Simulation summary

At the PBE level, LaLuO3 in P3m1 (+4.5% shear strain between [0001] and [1-100]) shows a static permittivity of 23. Measurements on unstrained LaLuO3 (perovskite, Pnma) find a static permittivity of 22 (single crystal). According to LDA, ordered Ga$_{0.2}$Al$_{0.8}$P in Imm2 has a static permittivity of 11. At the r2SCAN level, WN$_{2}$ in P$\bar{6}$m2 (uniaxial strain ∥ [1$\bar{1}$00]: +2%, transverse dimensions constant) shows a static permittivity of 14. According to PBE, polar orthorhombic HfO$_{2}$ in Pca2$_{1}$ has a static permittivity of 23. When HfO2 (orthorhombic ferroelectric, Pca21) is measured, the static permittivity is 30 (approximate value, polycrystalline film). According to PBE, Sc4In3N7 in C2/m (-2% uniaxial strain along [010]) has a static permittivity of 50. At the PBEsol level, hexagonal InGaO$_{3}$ in P6$_{3}$/mmc (ε$_{biax}$ = +2% in the (0001) plane, all other strains zero) shows a static permittivity of 14. At the PBE level, ordered Sn$_{0.25}$Ge$_{0.5}$Si$_{0.25}$O$_{2}$ in Pmmm ((001) biaxial strain, ε = +0.75%) (remark: doubtful) shows a static permittivity of 19. According to PBEsol, wurtzite GaP in P6$_{3}$mc ((0001) biaxial strain, ε = +0.75%) (remark: doubtful) has a static permittivity of 12. Measurements on unstrained GaP (zincblende, F-43m) find a static permittivity of 11.1 (298 K).